Calculated properties

| Compound | Symmetry | System | Theory | Result |
|---|---|---|---|---|
| ordered Ga0.5Al0.5Sb | #115 | Sb-site Bi (Bi_Sb), ordered alloy | r2SCAN+rVV10 | bismuth Bader net charge at a total defect charge of 0 -0.99 e |
| rutile GeO2 | - | Ge-site Bi (Bi_Ge) | DFT (r2SCAN) | bismuth Bader net charge at a total defect charge of +1 2.79 e; bismuth Bader net charge at a total defect charge of 0 2.40 e; bismuth Bader net charge at a total defect charge of -1 2.09 e |